binary-encounter-Bethe (BEB) theory on Hartree-Fock orbitals with an ωB97M-V threshold predicts that gaseous MnCp (name: (cyclopentadienyl)manganese) (remark: not checked against measurements; Hartree-Fock's electronic state may differ from DFT's) has an electron-impact ionization rate coefficient (Maxwellian electrons, kT = 2 eV) of 1.4e-15 m³/s, an electron-impact ionization rate coefficient (Maxwellian electrons, kT = 3 eV) of 7e-15 m³/s, an electron-impact ionization rate coefficient (Maxwellian electrons, kT = 5 eV) of 3.1e-14 m³/s and an electron-impact ionization rate coefficient (Maxwellian electrons, kT = 10 eV) of 1.2e-13 m³/s.

r²SCAN + T-matrix and Boltzmann transport gives Ti at the In position (Ti<sub>In</sub>) in bixbyite In<sub>2</sub>O<sub>3</sub> in Ia-3 (indium site of C2 point symmetry, charge q = +1, scattering from mobile carriers omitted) (remark: this method missed its lab check on dopants that give free carriers; the defect's scattering is probably a little low) a threshold defect concentration (lowering the lattice thermal conductivity at 300 K by 10%) of 1.9e+20 cm⁻³.

r²SCAN on HSE06 geometries predicts that a Si vacancy neighboring P at the Ge position (V<sub>Si</sub>–P<sub>Ge</sub>) in zincblende SiGe (an ordered alloy, charge -2, spin 1/2, about Cs symmetry, nucleus: Ge with 4 Si at 2.41 to 2.44 Å, 4.19 Å from the atom with the most spin, mean of 2 alike) (remark: rough, as it's sensitive to the k-mesh; the isotropic part lacks core polarization) has an isotropic ⁷³Ge hyperfine coupling a of -11.5 MHz and an axial ⁷³Ge hyperfine coupling b (A∥ = a + 2b) of -1.72 MHz.

GGA-PBEsol gives rocksalt-structured AlN with 4.17% of its cation sites taken by Zn and 4.17% by Si (fully relaxed Al<sub>44</sub>Zn<sub>2</sub>Si<sub>2</sub>N<sub>48</sub> supercell, one special quasi-random structure) (remark: not checked against measurements) a lattice constant a of 4.051 Å.

B3LYP-D4/C-PCM gives Sn-N bond breaking at the oxidized surface of tin nitride (modeled by the cluster Sn(OH)<sub>3</sub>-NHSn(OH)<sub>3</sub>) by an aqueous F⁻ etchant (pathway with the entering group first bound to the metal, at 1 M etchant with 3 more explicit waters) (remark: this method missed its lab check; the metal has fewer neighbors than in many solids, so may react far more easily than its film; the metal may hold too few waters; ωB97M-V's barriers on metals are below measured ones; forms with a further bridge, which can be much lower, were left out) a Gibbs energy rise at 25 °C (between the two points that set ωB97M-V's barrier) of 69.6 kJ/mol.

PBE0-D3(BJ) on r²SCAN+rVV10 geometries gives the reaction Ge-O + H2O → Ge-OH + H-O of one molecule with one Ge-O bond in GeO<sub>2</sub> (amorphous) (one site selected for a low-lying transition state and product, d(Ge–O) = 1.77 Å, ∠Ge–O–Ge = 114°, attacked Ge with 4 O neighbors, leaving O with 2 Ge) (remark: a learned potential made the glass) a theoretical gap of the cell at Γ (before the molecule comes) of 5.71 eV, a theoretical gap of the cell at Γ (with the molecule beside it, before it reacts) of 5.31 eV, a theoretical gap of the cell at Γ (at the transition state) of 5.60 eV and a theoretical gap of the cell at Γ (in the product) of 5.16 eV.

r²SCAN+rVV10 gives TiO<sub>2</sub> (anatase, 16 f.u.) with Be on 1 of the Ti sites and F on 2 of the O sites (most favorable arrangement found, P1 symmetry, no external stress) (remark: not checked against measurements) a shortest lattice constant of 3.771 Å, a middle lattice constant of 3.775 Å, a longest lattice constant of 9.503 Å, a volume per formula unit of 33.82 Å³ and a largest displacement from an ideal site of 0.74 Å.

r²SCAN on r²SCAN+rVV10 geometries predicts that a surface O atom (bonded to Si, and to Si of the adsorbate; 0.3 Å below the adsorbate-free surface's top heavy atom) beside the adsorbed product of the step O-SiMe3* + SiH2Cl2 → O-SiH2Cl* + SiMe3Cl (earlier: SiMe3(NMe2) binds at O-H and loses NMe2 as HNMe2) on (101) face of alpha-cristobalite SiO<sub>2</sub> carrying 4.9 hydroxyls per square nanometre as single silanols (adsorption density 0.61 nm⁻²) (remark: the product may have lower forms) has a Bader charge of O (ground state) of -1.63 e and a Bader charge of O (with the core hole, counting its charge) of -0.91 e.

HSE06 on r²SCAN geometries gives an O atom (bonded to 2 In and 2 Zn; 3.10 Å from the defect) at an O vacancy holding one H (charge -1; as H on metal; the missing O was bonded to 1 In, 1 Ga and 1 Zn; nearest metals Ga at 1.9 Å, Zn at 1.9 Å, In at 2.2 Å, In at 3.5 Å and Ga at 3.5 Å) in a-InGaZnO (In:Ga:Zn = 2:1:2) (remark: such values missed their lab check; a learned potential made the glass; it may ionize in a larger cell; metals trap two of the electrons, and in HSE06 such forms are almost never as stable as charge +1) a quadrupole coupling C_Q of ¹⁷O of 3.57 MHz.

rev-vdW-DF2 gives the step NH<sub>3</sub>* + F* → NH<sub>2</sub>* + HF* on Mo(110) with a preadsorbed F coverage of 10.7 nm⁻² (surface cell area 1.12 nm²) (remark: not checked against measurements; the layer rearranges into a higher form than its reference, and a lower one may exist; an adsorbed state may be short-lived; the layer has a lower arrangement that the search missed) a reaction energy (each species adsorbed separately) of 0.71 eV.

r²SCAN+rVV10 gives wurtzite GaN with Mg on 8.33% of the cation sites and Ti on 8.33% of the cation sites ((0001) film at -2% biaxial strain, one quasi-random Ga40Mg4Ti4N48 cell, single domain) (remark: not checked against measurements) a piezoelectric constant e33 of 0.67 C/m², a piezoelectric constant e31 of -0.61 C/m², a piezoelectric constant e15 of -0.38 C/m² and a piezoelectric constant e31,f of a clamped film of -0.81 C/m².

HSE06 (relaxed in HSE06) gives amorphous indium gallium tin oxide (In:Ga:Sn = 4:1:1 in atomic ratio) with interstitial hydrogen (sample #1, 155 atoms) (remark: a learned potential made the glass; the activation energy is too high, to judge by measurements) a long-range migration barrier from the deepest site (charge +1) of 1.46 eV.

r²SCAN-D4/SMD//B3LYP-D4 with no outer waters gives the aqueous conversion of [Fe(C4H3O6)(H2O)3] (octahedral, sextet, ligand bound by 1 alcohol O and 2 carboxyl O, protonated at alcohol O) to [Fe(C4H4O6)(OH)(H2O)2] (octahedral, sextet, ligand bound by 1 alcohol OH and 2 carboxyl O, protonated at alcohol O and coordinated alcohol O) (balanced by liquid water; ligand, in any protonation state: L-tartrate) (remark: not checked against measurements) a standard Gibbs energy change at 25 °C of 13.6 kJ/mol.

r²SCAN predicts that a Zn atom (bonded to 4 O at 1.91 to 2.07 Å) in amorphous GaZnO_x (Ga/Zn = 1/2) (quenched structure 2, no defects) (remark: such values missed their lab check; a learned potential made the glass) has a quadrupole coupling C_Q of ⁶⁷Zn of -20.4 MHz and a field-gradient asymmetry η of 0.73.

r²SCAN+rVV10 predicts that antipolar orthorhombic (Pbca) ZrO2 with Y on 6.25% of the cation sites, Gd on 6.25% of the cation sites and compensating vacancies on 3.12% of the O sites (stress-free, one quasi-random Zr28Y2Gd2O62 cell) has a mean Bader charge of Y of 2.25 e, a mean Bader charge of Zr of 2.68 e, a mean Bader charge of Gd of 2.22 e and a mean Bader charge of O of -1.35 e.

r²SCAN gives wurtzite-phase Al<sub>0.75</sub>Sc<sub>0.25</sub>N in which arsenic occupies 4.17% of the anion positions (zero external stress, random alloy modelled by one Al<sub>36</sub>Sc<sub>12</sub>N<sub>46</sub>As<sub>2</sub> SQS, no domain walls) (remark: not checked against measurements) a piezoelectric constant e33 of 1.91 C/m², a piezoelectric constant e31 of -0.59 C/m², a piezoelectric constant e15 of -0.24 C/m² and a piezoelectric constant e31,f of a clamped film of -1.41 C/m².

ωB97M-V/SMD//B3LYP-D4 with no outer waters predicts that the uncharged aqueous species [VO(C<sub>2</sub>O<sub>4</sub>)(OH)(H<sub>2</sub>O)<sub>2</sub>] (distorted octahedral, singlet, ligand bound by 2 carboxyl O; ligand, in any protonation state: oxalate) has a lowest Wiberg bond order from V to the ligand's carboxyl O of 0.48, a highest Wiberg bond order from V to the ligand's carboxyl O of 0.58, a Wiberg bond order from V to oxo of 2.14, a Wiberg bond order from V to hydroxide of 1.07, a lowest Wiberg bond order from V to water of 0.15 and a highest Wiberg bond order from V to water of 0.35.

scalar-relativistic r²SCAN gives an isolated pair of neutral Si and Zr atoms (lowest electronic state found, the interaction energy over the bare nuclei's repulsion) (remark: not checked against measurements) a screening function (0.5 Å apart) of 0.0689, a screening function (0.6 Å apart) of 0.0463, a screening function (0.7 Å apart) of 0.0330 and a screening function (0.8 Å apart) of 0.0247.

harmonic transition-state theory on RPBE//rev-vdW-DF2 gives the reaction Ru(EtCp)(dmpd)* → Ru(dmpd)* + (EtCp)* on Ru(0001) precovered with 7.5 O per nm² (1.59 nm² cell, dmpd: 2,4-dimethylpentadienyl) (remark: DFT didn't follow the whole path; may be too fast, as any rise to the separated fragments isn't counted; the reactant is unbound in this method, so this means little) a log10 of the forward rate constant in s⁻¹ (200 °C) of -3.3, a log10 of the forward rate constant in s⁻¹ (300 °C) of -0.4 and a log10 of the forward rate constant in s⁻¹ (400 °C) of 1.6.

B2GP-PLYP-D3(BJ)//ωB97X-D3(BJ) predicts that the reaction C<sub>3</sub>F<sub>3</sub>(g) + e⁻ → CF<sub>2</sub>C⁻(g) + CF⁺(g) + e⁻ (parent molecule: trifluoropropargyl radical) (remark: not checked against measurements) has a thermochemical threshold energy at 0 K of 12.24 eV.

r²SCAN gives Os on Hf's site in monoclinic HfO2 in P21/c (net spin 0 μB at charge -2 and 1 μB at charge -3) (remark: one charge is never the lowest (negative U); this method missed its lab check) a transition level above valence band (-2/-3) of 4.13 eV and a transition level below conduction band (-2/-3) of 0.46 eV.

r²SCAN+rVV10 gives the reaction Ru(EtCp)2 → C14H17Ru* + H* (by C-H scission, and then H2O leaves to the gas; Ru(EtCp)2 = bis(ethylcyclopentadienyl)ruthenium) at a full inhibitor layer of aniline (bound by aniline + OH* → C6H6N* + H2O; 4.2 per nm²), less one molecule per cell, on OH-covered Cu<sub>2</sub>O(100) (5.6 bridging OH per nm²), a model for native Cu oxide (1.43 nm² supercell) (remark: not checked against measurements; an unconfirmed saddle) a transition-state energy (relative to the separated reactants) of 0.61 eV, an activation barrier (from the adsorbed state) of 1.42 eV and a shift of the transition-state energy by the inhibitor (inhibited less uninhibited surface, each at its best site) of 0.10 eV.

HSE predicts that Co at the Al position (Co<sub>Al</sub>) in monoclinic ScAl<sub>7</sub>N<sub>8</sub> in Cm (ordered alloy, Wyckoff position 2a, coordinated by 4 N at an average distance of 1.91 Å) has a distance from the Co atom to its nearest neighbour, N (charge -2) of 2.01 Å and a displacement of the Co atom from the lattice site (charge -2) of 0.21 Å.

DD-PBE0 predicts that amorphous indium tin zinc oxide (In:Sn:Zn = 3:1:2 in atomic ratio) with interstitial hydrogen (structure 4, 145 atoms per cell, E<sub>F</sub> = E<sub>C</sub>, μ = ½E(H<sub>2</sub>)) (remark: a learned potential made the glass; the activation energy is too high, to judge by measurements) has a lowest formation energy plus long-range migration barrier (charge +1) of 0.23 eV.